Simulation summary

Sc4NS [C2/m]; HISS; density of states within about 0.4 eV of the Fermi energy 0.423 states/eV per atom